| Compound | Symmetry | Case | Theory | Calculated smallest direct gap [eV] |
|---|---|---|---|---|
| Ga2AlNP2 | Imm2 | (100) surface, 7.3 Å film | PBE0@PBE | 1.919 |